First-principles data

- a-InGaZnO$_4$ (low density, 5.53 g/cc), Zn atom (bonded to 4 O at 1.88 to 2.20 Å), defect-free, melt-quenched sample 2: LAK on r2SCAN geometries (remark: such values missed their lab check; a learned potential made the glass) electric quadrupole interaction constant C_Q(⁶⁷Zn) 29.1 MHz
- amorphous In-Ga-Zn oxide (In:Ga:Zn = 5:1:3), Zn atom (bonded to 4 O; 2.96 Å from the defect) at interstitial H (charge +1; as a hydroxyl; nearest metals Zn at 2.4 Å, In at 2.7 Å, Ga at 2.8 Å, In at 2.8 Å and Zn at 3.0 Å): r2SCAN (remark: such values missed their lab check; a learned potential made the glass) electric quadrupole interaction constant C_Q(⁶⁷Zn) 17.3 MHz, EFG tensor asymmetry 0.21